According to r2SCAN, a Zn atom (bonded to 4 O at 1.95 to 2.07 Å) in In-Zn-O in the amorphous phase (In:Zn at. ratio 1:5) (defect-free, melt-quenched sample 1) (remark: such values missed their lab check; a learned potential made the glass) has an electric quadrupole interaction constant C_Q(⁶⁷Zn) of 25.3 MHz and an EFG tensor asymmetry of 0.61.

At the HSE06 on r2SCAN+rVV10 geometries level, a substrate-free Hf₀.₅Zr₀.₅O₂ film with a thickness of 4 cation layers, cut parallel to the (001) plane of the polar Pca21 crystal (adsorbed OH⁻/H⁺ pairs at 1 per 26 Å² (anion on the positive face, cation on the negative), alternately stacked Hf and Zr planes, polar direction parallel to c) (remark: not checked against measurements) shows a surface energy σ (mean of both faces, relative to the crystal and free H2O at 0 K) of 1.2 J/m², a formation energy relative to monoclinic P21/c bulk and gas-phase H₂O at 0 K of 558.6 meV per cation and a polymorph energy of the bulk from which the slab was cut, measured from the monoclinic (P21/c) bulk of 67.1 meV per cation.

According to RPBE//r2SCAN+rVV10, the reaction C2F3O* → CF3* + CO* at a full inhibitor layer of CF3COOH (bound by CF3COOH → C2OF3* + O* + ½ H2; 3.9 per nm²) on pristine Mo(110) (1.54 nm² supercell) (remark: r2SCAN+rVV10 missed its lab check on layers' densities and losses; the products may lie far above their lowest places) has a reaction energy before product desorption of 1.57 eV.

According to HSE06 on r2SCAN geometries, an O atom (bonded to 2 In and 1 Ga; 3.50 Å from the defect) at an O vacancy (charge +2; the missing O was bonded to 2 In and 1 Zn; nearest metals In at 2.2 Å, Zn at 2.4 Å, In at 2.4 Å, In at 3.1 Å and Zn at 3.2 Å) in amorphous phase of In-Ga-Zn-O with 2:1:1 cation stoichiometry (remark: such values missed their lab check; a learned potential made the glass) has a ¹⁷O NMR quadrupolar coupling parameter C_Q of 6.05 MHz.